Computed values

When cobalt at the silicon position (CoSi) in 4H-silicon carbide (4H polytype, charge -2, spin 3/2, on the hexagonal site of Si, about C3v symmetry, nucleus: C with 3 Si at 1.82 Å and 1 Co at 2.03 Å, 2.03 Å from the atom with the most spin) is calculated with DD-PBE0 on HSE06 geometries, the isotropic HFCC for ¹³C is 1.66 MHz, the dipolar ¹³C hyperfine coupling constant T (A∥ = a_iso + 2T) is 1.96 MHz and the integrated spin magnetization in the atom's Voronoi volume is 0.054 electrons.
We ran PBEsol on HSE06 geometries on Cl on C's site in C [Fd-3m] (charge 0, spin 3/2, about C2v symmetry, nucleus: C with 4 C at 1.52 to 1.55 Å, 2.29 Å from the atom with the most spin, mean of 4 alike) (remark: the ground state is unsure) and found that its isotropic HFCC for ¹³C is 11.2 MHz, its dipolar ¹³C hyperfine coupling constant T (A∥ = a_iso + 2T) is 0.93 MHz and its integrated spin magnetization in the atom's Voronoi volume is 0.028 electrons.